Computed values

| Compound | Space group | Case | Method | Remark | Result |
|---|---|---|---|---|---|
| the reaction Ti(N(CH3)2)2Cl2(g) + 6 SiHCl3(g) → TiSi2(s) + 3 SiCl4(g) + 2 CH3NCH2(g) + SiCl2(g) + H2(g) + 6 HCl(g) | - | - | r2SCAN+rVV10//rev-vdW-DF2 | this method missed its lab check, putting depositions too far uphill | reaction energy without zero-point or thermal corrections 9.97 eV; Gibbs free energy change at 200 °C for gaseous reactants and products each at 1 bar 5.87 eV; Gibbs free energy change at 300 °C for gaseous reactants and products each at 1 bar 5.13 eV; Gibbs free energy change at 400 °C for gaseous reactants and products each at 1 bar 4.38 eV |
| gas-phase abstraction Si(CH3)3(N(CH3)2) + CF3 → Si(CH3)3(N(CH2)(CH3)) + CHF3 | - | - | transition-state theory with Eckart tunneling on PBE0-D3(BJ)//ωB97X-D3(BJ) | - | log₁₀ of the rate coefficient in cm³ molecule⁻¹ s⁻¹ at 100 °C in the high-pressure limit -14.4; log₁₀ of the rate coefficient in cm³ molecule⁻¹ s⁻¹ at 200 °C in the high-pressure limit -14.5; log₁₀ of the rate coefficient in cm³ molecule⁻¹ s⁻¹ at 300 °C in the high-pressure limit -14.5; log₁₀ of the rate coefficient in cm³ molecule⁻¹ s⁻¹ at 400 °C in the high-pressure limit -14.5 |
| diamond(001)-2×1-H | - | reaction SiH3(g) + H* → SiH4(g) (abstraction by a radical) at a surface C atom, 1.01 nm² cell | HSE06-D3(BJ)//r2SCAN+rVV10 | not checked against measurements | energy of adsorption before reaction, with negative values for bound states -0.22 eV; energy of the separated products relative to the separated reactants 0.65 eV; reaction energy from separated reactants to adsorbed products, before desorption 0.38 eV; E_des of the gaseous product 0.27 eV |
| IrO2 | P4_2/mnm | vacancy-mediated migration of calcium, on Ir's site, paired with a vacancy of Ir | DFT-r2SCAN | not checked against measurements; a structure wasn't relaxed in its final electronic state | binding energy of the solute–vacancy pair (positive values mean binding) 0.19 eV |
| a-In–Ga–Zn–O with cation ratio In:Ga:Zn = 2:3:1 | - | O atom (bonded to 1 In, 1 Ga and 1 Zn at 1.84 to 2.07 Å), defect-free, quenched sample 4 | HSE06 on r2SCAN geometries | such values missed their lab check; a learned potential made the glass | ¹⁷O NMR quadrupolar coupling parameter C_Q 5.48 MHz |
| amorphous SiO2 with 4.1 OH per nm² | - | etch step (*O)3SiF + HF(g) + HF(g) → (*O)2SiF2 + *OH + HF(g) (HF breaking the Si-O back bond, with a second HF as the proton's relay), at a site where one Si atom starts bonded to F at 1.59, O at 1.60, O at 1.62, O at 1.63 Å, 1.45 nm² cell | HSE06-D3(BJ)//r2SCAN+rVV10 | not checked against measurements; one patch of a glass that a learned potential made; one site of one small amorphous model; the reference surface relaxed to a lower form; the surface is metastable, as it has a lower form | pre-reaction coadsorption energy of both molecules, negative when bound -1.15 eV; ΔE (separated reactants → separated products) -1.01 eV; overall reaction energy at the most favorable site found, separated reactants to separated products -1.54 eV; reaction energy from the separated reactants to the adsorbed products, before desorption -1.43 eV |
| the reaction IrF6* → IrF5* + F* on Si-terminated IrSi(011) (axes b < a < c) precovered with 7.6 I per nm² | - | 1.57 nm² cell | optB88-vdW//rev-vdW-DF2 | the same calculation in rev-vdW-DF2 missed its lab check on clean surfaces' barriers; the layer rearranges into a higher form than its reference, and a lower one may exist; the clean surface's value is doubtful | coverage-induced shift of the transition-state energy from its clean-surface value, both relative to the gas phase 2.19 eV |
| a-Ga-Zn-O (cation ratio Ga:Zn = 1:1) | - | Ga atom (neighbours O at 1.82, 1.83 and 1.88 Å; H at 1.63 Å; nearest metal Ga at 3.03 Å; 1.63 Å from the defect) at an O vacancy holding one H (charge -1; as H on metal; the missing O was bonded to 1 Ga and 2 Zn; nearest metals Ga at 1.7 Å, Zn at 2.0 Å, Zn at 2.3 Å, Zn at 2.8 Å and Ga at 3.6 Å) | LAK on r2SCAN geometries | such values missed their lab check; a learned potential made the glass; it may ionize in a larger cell; metals trap two of the electrons; the sign means little, as η is near 1 | ⁷¹Ga quadrupole coupling constant (C_Q) -9.1 MHz; asymmetry parameter of the nuclear quadrupole interaction 0.99 |
| amorphous In-Ga-Zn oxide (In:Ga:Zn = 5:1:3) | - | In atom (with a share of the trapped electrons; neighbours O at 2.12, 2.15, 2.17 and 2.21 Å; nearest metal In at 2.91 Å; 3.73 Å from the defect) at an O vacancy holding one H (charge -1; as H on metal; the missing O was bonded to 2 In and 2 Zn; nearest metals Zn at 1.7 Å, Zn at 2.0 Å, In at 2.3 Å, In at 2.4 Å and Ga at 3.5 Å) | HSE06 ΔSCF on r2SCAN geometries | not checked against measurements; a learned potential made the glass; it may ionize in a larger cell; metals trap two of the electrons, and in HSE06 such forms are almost never as stable as charge +1; without the cell's charged background, about 0.2 eV higher per unit of positive charge | ΔBE(In 3d) relative to the In mean in the defect-free film -0.35 eV |
| P-4m2 InAlP2 doped with 6.8×10^20 cm^-3 Si on P sites (3.12% substitution) | - | ordered alloy, periodic array of neutral dopants, at the undoped r2SCAN lattice, no spin-orbit coupling | TASK on r2SCAN geometries | not checked against measurements; its carriers are neither clearly free nor bound | shift of the conduction band minimum on doping, referenced to the host atomic cores 0.014 eV; remaining spectral weight at the bottom of the conduction band 99 %; proportion of the CBM wavefunction residing on Si 0.9 %; difference in conduction band edge energy between spin channels (minority minus majority) 0.015 eV |
| Si dangling bond with two Si and one O back bonds near the Si(001)/Al2O3 interface | - | 0.6 Å into the Si from interface 2, the lower (001) face of Si against Al2O3, total charge 0, reaction: Si• + HCl → Si-Cl + H | HISS + transition-state theory with a kT/h prefactor | one path at one site in one model; the released atom ends up bonded, not free; an end point may not be fully relaxed; more than one step, with one saddle converged; not checked against measurements | log10(k_rev/s⁻¹) with zero-point energy correction at 125 °C -4.5; log10(k_rev/s⁻¹) with zero-point energy correction at 400 °C 2.8 |
| a CuInP2S6-type monolayer of AgGaP2S6 | - | relaxed from a polar start | r2SCAN+rVV10 | not checked against measurements; it has no polar well | Ag–S bond length for Ag in 6-fold coordination 2.74 Å; Ga–S bond length for Ga in 6-fold coordination 2.50 Å |
| Al2Au | Fm-3m | vacancy-mediated migration of tantalum, on Al's site, paired with a vacancy of Al | DFT-r2SCAN | this method missed its lab check | activation energy for diffusion with a frozen-in vacancy concentration 1.26 eV |
| bare (010) face of beta-Ga2O3 | - | N atom (in NH2; bonded to 2 H, and to 2 Ga of the surface) of the adsorbed product of the step NH3 → NH2* + H* (NH3 dissociates at a bond to H), coverage 0.73 per nm² | HSE06 ΔSCF on r2SCAN+rVV10 geometries | not checked against measurements; the surface is metastable, as it has a lower form; the product may have lower forms | nitrogen 1s core-electron binding energy shift (ΔCEBE) from N bonded to 3 H in gaseous NH3 -0.17 eV |
| the reaction CH3CH2I* → CH3CHI* + H* on Ir(111) precovered with 2.9 CH2CHCH2 per nm² | - | 1.03 nm² cell | harmonic transition-state theory on optB88-vdW//rev-vdW-DF2 | the same calculation in rev-vdW-DF2 missed its lab check on clean surfaces' barriers; the layer rearranges into a higher form than its reference, and a lower one may exist | log10(kf/s⁻¹) at 200 °C 1.2; log10(kf/s⁻¹) at 300 °C 3.1; log10(kf/s⁻¹) at 400 °C 4.4; log10(k_rev/s⁻¹) at 300 °C, per site at unit coverages 3.3 |
| holmium-doped Hf0.5Zr0.5O2, monoclinic P21/c polymorph, 12.5% cation-site substitution, 3.12% of O sites vacant as compensation | - | stress-free, one quasi-random Hf14Zr14Ho4O62 cell | DFT-HSE06 | not checked against measurements | smallest of the three pseudocubic lattice parameters 5.182 Å; intermediate-length cell edge in the pseudocubic setting 5.212 Å; longest cell edge in the pseudocubic setting 5.336 Å |
| bare Ta(110) | - | surface Ta atom (bonded to 10 Ta, and to C of the adsorbate; level with the adsorbate-free surface's top heavy atom) beside the adsorbed product of the step GaMe3 → GaMe2* + Me*, coverage 0.81 per nm² | RPBE ΔSCF on r2SCAN+rVV10 geometries | its lab check passed, but had no case like this; the product may have lower forms | Ta 4f7/2 core-level binding energy relative to EF (calibrated against one experimental peak) 22.02 eV; Ta 4f7/2 binding energy shift relative to the substrate peak 0.46 eV |
| the aqueous cleavage of the Si-O bond of SiH2(GeH3)-OH (a cluster model of SiGe) by water (helped by H3PO4) | - | 3 further explicit waters, etchant at 1 mol/L, associative path | ωB97M-V/SMD//B3LYP-D4 | this method missed its lab check | ΔG of the reactant complex vs. separated reactants (25 °C) 19.6 kJ/mol; Gibbs free energy of the intermediate (adduct) relative to the separated reactants at 25 °C 59.1 kJ/mol; ΔGPC relative to isolated reactants (T = 25 °C) 18.4 kJ/mol |
| SiO2 on the polar faces of 4H-SiC | - | Si atom (bonded to 2 O at 1.59 to 1.92 Å and 2 C at 1.86 to 1.87 Å; 1.9 Å from the defect's centre; 0.6 Å into the 4H-SiC from the interface at the Si face (0001) of 4H-SiC) at a C vacancy (charge +2; 1.3 Å into the 4H-SiC from the interface at the Si face (0001) of 4H-SiC) in a stack | DFT-HSE06 | one small model of the interface; atoms move off their sites | IAO partial charge on Si in the ground state 1.41 e |
| unfunctionalized MgO(100) | - | ordered monolayer of the carboxylic acid C5H10O2 (R-COOH → RCOO* + H*, R = butyl, H* on a surface anion) | rev-vdW-DF2 | not checked against measurements; a small difference, which magnifies errors | ΔE_rxn per additional molecule for a coverage change from 3.25 to 3.79 nm⁻² (exothermic if negative) -1.3 eV; ΔE_rxn per additional molecule for a coverage change from 3.79 to 4.55 nm⁻² (exothermic if negative) -2.2 eV |
| A-La2O3 | - | interstitial oxygen neighboring a substitutional zirconium impurity at the lanthanum site (O_i–Zr_La), charge +2, spin 1/2, about C1 symmetry, nucleus: La with 7 O at 2.34 to 2.74 Å, 4.76 Å from the atom with the most spin | DD-PBE0 on HSE06 geometries | the isotropic part lacks core polarization | isotropic hyperfine constant a_iso of ¹³⁹La 11.0 MHz; anisotropic ¹³⁹La hyperfine coupling constant b (A∥ = a + 2b) 3.66 MHz |
| Mg-Ge co-doped h-BN-like GaN (25% Mg, 25% Ge of cation sites), constrained to be planar | - | stress-free, one quasi-random Ga24Mg12Ge12N48 cell | DFT (LDA) | not checked against measurements | ΔE vs. wurtzite (B4) 359.3 meV per formula unit |
| bare TiN(100) | - | C atom (in C2H6N; bonded to 3 H and N; one of 2 alike) of the adsorbed product of the step W(NtBu)2(NMe2)2 → W(NtBu)2(NMe2)* + NMe2*, coverage 0.86 per nm² | PBEsol ΔSCF on r2SCAN+rVV10 geometries | its lab check passed, but had no case like this; the product may have lower forms; the hole is probably overscreened in this small cell | C 1s core-level binding energy relative to EF (calibrated against one experimental peak) 285.75 eV |
| bare (111)-oriented rhodium surface | - | ordered monolayer of the thiol C11H22S (R-SH → RS* + ½ H2, R = undec-10-enyl), 4.02 molecules per nm², 1 per cell | rev-vdW-DF2 | this kind of calculation missed its lab check; such changes were mostly too negative | coating-induced work function change -1.33 eV |